Ti3Hf2C2N3 [I4/mmm] (+2.4% biaxial strain in the (001) plane) was studied in DFT (LDA), where its density of states within about 0.2 eV of the Fermi level equals 0.354 states/eV per atom, its energy relative to the unstrained cell equals 22.79 meV/atom and its mean in-plane stress, positive in tension equals 13.81 GPa. trigonal In₂NP [P3m1] ((101̄0) in-plane biaxial strain of +1.6%) was studied in DFT-r2SCAN, where its lattice constant c equals 6.479 Å, its density equals 5.495 g/cm³, its mean distance to the nearest neighbour equals 2.283 Å, its shortest distance from N to its first shell of neighbours equals 2.187 Å, its longest distance from N to its first shell of neighbours equals 2.315 Å and its strain normal to the (10-10) plane equals -1.439 %.